Compound & System & Method & Remark & Result \\
\hline
a shorted capacitor of tetragonal (P42/nmc) ZrO2 (100) between Ni(001) electrodes & 8 cation planes thick, clamped to the polar phase's lattice, pseudocubic indices, fourfold axis in the plane along the polar phase's long axis, fcc Ni strained to fit the film, abrupt single-domain model & PBEsol on r²SCAN+rVV10 geometries & the same calculation in HSE06 missed its lab check & ΦBn averaged over both interfaces 0.88 eV; ΦBp (mean of top and bottom interfaces) 3.17 eV \\
a shorted capacitor of tetragonal (P4mm) PbTiO3 (001) between Ru(0001) electrodes & 11 cation planes thick, ending in TiO2, hcp Ru strained to fit the film, abrupt single-domain model & RPBE on r²SCAN+rVV10 geometries & the same calculation in HSE06 missed its lab check; a band edge is near the Fermi level in r2SCAN+rVV10, so carriers may spill into the film; electrons in the film probably pin an interface's barrier & Φn (P pointing away from the interface) 0.18 eV; electron barrier Φe at the interface with positive bound polarization charge 0.03 eV; p-type Schottky barrier with polarisation pointing away from the interface 1.59 eV; hole Schottky barrier height with polarization pointing toward the interface 1.74 eV \\